Within PBEsol, CdZnGe₄O₁₀ [Amm2] is found to have a volume per atom of 11 Å³ per atom.
Within PBE, Cd₂SSe [C2/m] is found to have a volume per atom of 22 Å³ per atom.
Within vdW-DF2, In₇AlP₃Sb₅ [P3m1] is found to have a volume per atom of 35 Å³ per atom.
Na₂CdPbO₄ [I4̄m2] (pressure: 3 GPa) was studied in PBEsol, where its volume per atom equals 13 Å³ per atom.